First-principles data

Calculations on MnFe$_{2}$PdPt$_{2}$ (P4mm, tetragonal) with r²SCAN (remark: not the ground state) yield an incompressibility of 189 GPa. Calculations on PbHg$_{2}$STe$_{2}$ (P3m1, trigonal) with SG4 yield an incompressibility of 29 GPa. Calculations on Hf$_{4}$Se$_{3}$S (C2, monoclinic) with GGA-PBEsol yield an incompressibility of 147 GPa. Calculations on In$_{3}$AlP$_{3}$As (Pmm2, orthorhombic) with GGA-PBEsol yield an incompressibility of 68 GPa. Calculations on BaMg$_{2}$AsBi (Cm, monoclinic) (Cm configuration, 61% heteroatomic pairs) with PET-OMat-S (machine-learned potential) yield an incompressibility of 36 GPa. Calculations on Ta$_{2}$Nb$_{3}$ (I4/mmm, tetragonal) with r²SCAN yield an incompressibility of 186 GPa. Calculations on Hf$_{4}$TlGaN$_{2}$ (P$\bar{6}$m2, hexagonal) with PET-OMat-S (machine-learned potential) yield an incompressibility of 144 GPa. Calculations on Fe6PtPd (Fm-3m) with EAM (force field) yield an incompressibility of 144 GPa. Calculations on Fe$_{3}$In$_{2}$Si$_{4}$ (Cmcm, orthorhombic) with PET-OMat-S (machine-learned potential) yield an incompressibility of 130 GPa. Calculations on CrRu$_{8}$ (I4/mmm, tetragonal) with PET-OMat-S (machine-learned potential) yield an incompressibility of 272 GPa. Calculations on HfTa$_{4}$N$_{4}$ (I4/m, tetragonal) with PET-OMat-S (machine-learned potential) yield an incompressibility of 291 GPa. With MACE-MPA-0 (machine-learned potential), we obtain for Sr$_{2}$CoAuIn$_{4}$ (Amm2, orthorhombic) an incompressibility of 45 GPa. Calculations on In5AlNAs5 (Cm) with PET-OMat-S (machine-learned potential) yield an incompressibility of 55 GPa. Calculations on C5H8Cl8V2O5 (P21/c) with PET-OMat-S+D3(BJ) (machine-learned potential) yield an incompressibility of 9 GPa. With MACE-MPA-0 (machine-learned potential), we obtain for Pt$_{2}$Ni (Cmcm, orthorhombic) (using the Ir$_{2}$Ni cell parameters) an incompressibility of 318 GPa. Calculations on FeRh2In3 (P4/mmm) with PET-OMat-S (machine-learned potential) (remark: not the ground state) yield an incompressibility of 116 GPa.